individual K atom on a free-standing 1H-MoSe2 membrane with a defect cut from its upper face by removing one Mo and three Se atoms bonded to it, adsorbed from below
functional: r2SCAN+rVV10
remark: this method missed its lab check
out-of-plane position relative to the sheet center plane: -2.90 Å